When the fcc Cu Σ7(111) twist GB with a solute Ag atom (site of lowest segregation energy, one solute atom per 1.16 nm²) is calculated with r²SCAN, the nearest Cu neighbour distance from the Ag solute is 2.43 Å, the Bader charge of solute Ag is -0.13 e and the V_Voronoi of the Ag solute is 13.1 Å^3.